Calculated properties

HSE06 on r²SCAN+rVV10 geometries predicts that a T-phase (P42/nmc) HfO2 (001) film with 4 layers of metal ions and vacuum on both sides (indexed on a 3.6 × 3.6 × 5.2 Å cell, in-plane lattice relaxed, with areas as cut, bare) (remark: not checked against measurements) has a bulk energy of the parent phase with respect to monoclinic P21/c bulk of 154.7 meV per cation.
r²SCAN+rVV10 gives a vacuum-separated ZrO2 (111) slab containing 5 cation planes and constructed from the nonpolar orthorhombic structure (space group Pbcn) (indexed on a 5.0 × 5.6 × 5.2 Å cell, with 2 × (O replaced by 2 F) on each face per 48 Å² cell) (remark: not checked against measurements) a bulk energy of the parent phase with respect to monoclinic P21/c bulk of 142.5 meV per cation.
r²SCAN on r²SCAN+rVV10 geometries predicts that a slab model of the orthorhombic Pca21 Hf0.5Zr0.5O2 (001) surface (free-standing, 6 cation layers) (polar axis c, Hf and Zr in alternate planes, with 2 × (O replaced by NH) on each face per 26 Å² cell, faces named by its polarization as cut) (remark: not checked against measurements) has a bulk energy of the parent phase with respect to monoclinic P21/c bulk of 55.3 meV per cation.